Computed values

When TlLiIrCl6 (P312) is calculated with hybrid DFT (HSE06) (remark: doubtful: it includes the strain energy of another functional's geometry), the formation energy from the elements is -0.93 eV atom⁻¹. When Pt2Se8TiV (P2/m) is calculated with hybrid DFT (HSE06), the average DOS within approximately ±0.4 eV of the Fermi level is 0.241 states/eV per atom, the spin polarization near the Fermi level is 29.04 % and the maximum atom-resolved spin moment is 1.783 μ_B. When RbNaIrF6 (P312) is calculated with DFT (r2SCAN), the lowest zone-centre optic mode frequency (negative when imaginary) is 47.20 cm-1. When C10H10Cl4N2Pt (C2/m) is calculated with rVV10, the CBM effective mass is 2.68 m0. We ran optPBE-vdW on La2MgTe4 (R-3m) and found that its hole effective mass (harmonic mean over directions) is 0.880 m0, its Hill-averaged shear modulus G_H is 11.19 GPa, its polycrystalline Young's modulus (Hill) is 28.92 GPa, its C11 is 49.85 GPa and its C12 is 18.09 GPa. We ran r2SCAN+D3(BJ) on GeN8Si2Sn3 (Cm) (at a pressure of 10 GPa) (remark: without LO-TO splitting) and found that its highest-frequency Γ mode without LO–TO splitting is 951 cm-1. We ran SCAN on Br6CdNi2 (P-31m) and found that its maximum atom-resolved spin moment is 1.554 μ_B. We ran BEEF-vdW on Al4CuTa5 (P4/mmm) and found that its formation energy from the elements is -0.16 eV atom⁻¹. When CoCuS2Y4 (Amm2) (+3% isotropic strain within the (001) plane) is calculated with DFT (r2SCAN), the average DOS within approximately ±0.2 eV of the Fermi level is 0.628 states/eV per atom, the ΔE vs. the undeformed cell is 17.99 meV per atom and the average in-plane normal stress (+ tensile, − compressive) is 4.333 GPa. We ran hybrid DFT (HSE06) on Ba6Ni5O15 (R32) (+2% isotropic strain within the (10-10) plane) and found that its net magnetic moment μ is 0.08 μB per atom. We ran DFT (r2SCAN) on AlC2InNb4 (P-6m2) (with the lattice vectors of V4InAlC2) and found that its average DOS within approximately ±0.2 eV of the Fermi level is 0.333 states/eV per atom. When FeOSe (P2_1/c) (+2.4% isotropic strain within the (100) plane) is calculated with hybrid DFT (HSE06), the longest Se–X distance (X = first-shell neighbor) is 2.366 Å and the strain perpendicular to the (100) plane is -0.886 %. When S2SbSnY4 (P2/m) is calculated with DFT (r2SCAN), the average DOS within approximately ±0.2 eV of the Fermi level is 0.289 states/eV per atom, the Hill-averaged shear modulus G_H is 43.57 GPa, the polycrystalline Young's modulus (Hill) is 108.4 GPa, the Poisson's ratio ν_H in the Hill approximation is 0.244, the polycrystalline longitudinal elastic wave velocity v_l is 4.901 km/s and the polycrystalline shear wave velocity is 2.853 km/s. We ran DFT (LDA) on BaCdSe4Ti (P2_1/m) (remark: doubtful: it includes the strain energy of another functional's geometry) and found that its formation energy from the elements is -1.09 eV atom⁻¹. We ran DFT-PBEsol on S2Sc2Te (Immm) and found that its formation energy from the elements is -1.72 eV atom⁻¹. We ran SevenNet-l3i5 (machine-learned potential) on Au5In (P-62m) and found that its average volume per atom is 18.8 A^3/atom.